DFT results

GeSi5N8 (R-3m) (-0.75% biaxial strain parallel to (0001)) was studied in PET-OMat-S+D3(BJ) (machine-learned potential), where its E_strained − E_unstrained equals 2.407 meV atom⁻¹ and its mean in-plane stress (negative in compression) equals -6.120 GPa.
intermetallic TiMoAl6 (P4/mmm) (-3.6% biaxial strain parallel to (001)) was studied in EAM (force field), where its E_strained − E_unstrained equals 11.36 meV atom⁻¹ and its mean in-plane stress (negative in compression) equals -3.106 GPa.
Zr2Ti2Si3Ge (Pm) (+2.4% equibiaxial strain in (100), other strain components zero) was studied in PET-OMat-S (machine-learned potential), where its E_strained − E_unstrained equals 17.84 meV atom⁻¹ and its mean in-plane stress (negative in compression) equals 6.762 GPa.
Sb2Te3 (R-3m) (-1% biaxial strain parallel to (0001)) was studied in r2SCAN+D4, where its E_strained − E_unstrained equals 1.644 meV atom⁻¹ and its mean in-plane stress (negative in compression) equals -0.784 GPa.
Within PET-OMAD-S (machine-learned potential), intermetallic LuCu5 (F-43m) (+2% equibiaxial strain in (001), other strain components zero) is found to have an E_strained − E_unstrained of 8.432 meV atom⁻¹ and a mean in-plane stress (negative in compression) of 4.771 GPa.
Within SevenNet-0 (machine-learned potential), HfZr3O8 (P-4m2) (+1.5% biaxial strain in the (001) plane) is found to have an E_strained − E_unstrained of 8.300 meV atom⁻¹ and a mean in-plane stress (negative in compression) of 7.541 GPa.
the thallium lithium indium chloride Tl2LiInCl6 (P-3m1) (uniaxial [0001] strain of +2%) was studied in PET-OMat-S (machine-learned potential), where its E_strained − E_unstrained equals 1.012 meV atom⁻¹ and its σ (uniaxial, tension positive) equals 0.562 GPa.
Ru2GeSi (P21) (uniaxial [010] strain of -1.5%) was studied in DFT-PBE, where its E_strained − E_unstrained equals 1.642 meV atom⁻¹ and its σ (uniaxial, tension positive) equals -2.558 GPa.
the hafnium platinum silicide HfPt3Si4 (Pm) (uniaxial [100] strain of +1.6%) was studied in PET-MAD-S 1.6 (machine-learned potential), where its E_strained − E_unstrained equals 1.993 meV atom⁻¹ and its σ (uniaxial, tension positive) equals 2.439 GPa.
L12 Ni3Fe (-3% biaxial strain parallel to (001)) was studied in PET-OMat-S (machine-learned potential), where its E_strained − E_unstrained equals 16.38 meV atom⁻¹ and its mean in-plane stress (negative in compression) equals -8.434 GPa.
Bi4S3Te3 (R3m) (+1% biaxial strain parallel to (0001)) was studied in MACE-MPA-0+D3(BJ) (machine-learned potential), where its E_strained − E_unstrained equals 1.193 meV atom⁻¹ and its mean in-plane stress (negative in compression) equals 0.632 GPa.
Within spline MEAM (force field), Ti (P6/mmm) (uniaxial [11-20] strain of +0.5%) is found to have an E_strained − E_unstrained of 0.165 meV atom⁻¹ and a σ (uniaxial, tension positive) of 0.621 GPa.
Within PET-MAD-S 1.6 (machine-learned potential), the sodium lithium niobium oxide NaLiNb2O6 (R3) (+3.6% biaxial strain parallel to (0001)) is found to have an E_strained − E_unstrained of 17.28 meV atom⁻¹ and a mean in-plane stress (negative in compression) of 6.277 GPa.
HfZrGe2O8 (P2) (+0.5% biaxial strain in the (100) plane) was studied in DFT-PBEsol, where its E_strained − E_unstrained equals 0.396 meV atom⁻¹ and its mean in-plane stress (negative in compression) equals 1.040 GPa.
Within DFT-PBEsol, Pb2GeSe3 (P-3m1) (+1% biaxial strain in the (10-10) plane, other dimensions held) is found to have an E_strained − E_unstrained of 2.024 meV atom⁻¹ and a mean in-plane stress (negative in compression) of 1.316 GPa.
Within PET-OMAD-S (machine-learned potential), the bismuth niobium telluride BiNbTe4 (Imma) (+1% biaxial strain parallel to (010)) is found to have an E_strained − E_unstrained of 0.281 meV atom⁻¹ and a mean in-plane stress (negative in compression) of 0.226 GPa.
Mo2SSe2Te (P3m1) (+6.75% shear strain between [11-20] and [0001]) was studied in DFT (LDA), where its E_strained − E_unstrained equals 5.138 meV atom⁻¹ and its tangential stress equals 1.060 GPa.
intermetallic FeCo2Ni (Cmmm) (-1.5% equibiaxial strain in (001), other strain components zero) was studied in MACE-MPA-0 (machine-learned potential), where its E_strained − E_unstrained equals 6.637 meV atom⁻¹ and its mean in-plane stress (negative in compression) equals -6.679 GPa.
Within MACE-MPA-0 (machine-learned potential), Ga6SbBi5 (Pmm2) (uniaxial [100] strain of +2.4%) is found to have an E_strained − E_unstrained of 2.986 meV atom⁻¹ and a σ (uniaxial, tension positive) of 1.215 GPa.
InGaPSb (P3m1) (-0.5% biaxial strain parallel to (0001)) was studied in DFT-PBEsol, where its E_strained − E_unstrained equals 0.593 meV atom⁻¹ and its mean in-plane stress (negative in compression) equals -0.675 GPa.
Al2NP (R3m) (uniaxial [1-100] strain of +1.6%) was studied in BLYP, where its E_strained − E_unstrained equals 1.753 meV atom⁻¹ and its σ (uniaxial, tension positive) equals 2.206 GPa.
Within DFT-PBE, the aluminum scandium nitride AlSc2N3 (Immm) (+1% uniaxial deformation along [001], cell otherwise fixed) is found to have an E_strained − E_unstrained of 1.354 meV atom⁻¹ and a σ (uniaxial, tension positive) of 4.326 GPa.
Os4GeSi3 (R3) (-3% biaxial strain parallel to (11-20)) was studied in MACE-MPA-0 (machine-learned potential), where its E_strained − E_unstrained equals 27.36 meV atom⁻¹ and its mean in-plane stress (negative in compression) equals -11.84 GPa.
Within r2SCAN+rVV10, trigonal Se (P3221) (+1% equibiaxial strain in (0001), other strain components zero) is found to have an E_strained − E_unstrained of 0.273 meV atom⁻¹ and a mean in-plane stress (negative in compression) of 0.292 GPa.
the barium tin titanium oxide Ba2SnTiO6 (P4/mmm) (uniaxial [100] strain of +0.5%) was studied in PET-OMat-S (machine-learned potential), where its E_strained − E_unstrained equals 0.226 meV atom⁻¹ and its σ (uniaxial, tension positive) equals 1.033 GPa.
WMoS3Se (Cm) (+3% biaxial strain in the (100) plane, other dimensions held) was studied in PET-OMat-S+D3(BJ) (machine-learned potential), where its E_strained − E_unstrained equals 25.60 meV atom⁻¹ and its mean in-plane stress (negative in compression) equals 7.162 GPa.
BiSb3Se4Te2 (Pm) (-3% biaxial strain parallel to (001)) was studied in PBE+D3(BJ), where its E_strained − E_unstrained equals 13.90 meV atom⁻¹ and its mean in-plane stress (negative in compression) equals -2.618 GPa.
the barium bismuth tantalum oxide Ba2BiTaO6 (C2/m) (+1% biaxial strain parallel to (001)) was studied in PET-OMAD-S (machine-learned potential), where its E_strained − E_unstrained equals 1.705 meV atom⁻¹ and its mean in-plane stress (negative in compression) equals 1.754 GPa.
CsTe2O6 (R-3m) (+1% biaxial strain parallel to (11-20)) was studied in PET-MAD-S 1.6 (machine-learned potential) (remark: doubtful), where its E_strained − E_unstrained equals 2.499 meV atom⁻¹ and its mean in-plane stress (negative in compression) equals 2.476 GPa.
In3Ga2As5 (R3m) (-0.8% biaxial strain in the (11-20) plane) was studied in PET-OMat-S (machine-learned potential), where its E_strained − E_unstrained equals 1.159 meV atom⁻¹ and its mean in-plane stress (negative in compression) equals -0.851 GPa.
Within PET-MAD-S 1.6 (machine-learned potential), a sheet of ZrSe3 (+0.8% biaxial strain in its plane) is found to have an E_strained − E_unstrained of 1.048 meV atom⁻¹ and an average in-plane stress (tensile positive) of 0.793 N/m.
the gallium aluminum phosphide GaAl6P7 (Cm) (-3% biaxial strain parallel to (010)) was studied in GFN1-xTB (tight binding), where its E_strained − E_unstrained equals 17.63 meV atom⁻¹ and its mean in-plane stress (negative in compression) equals -4.501 GPa.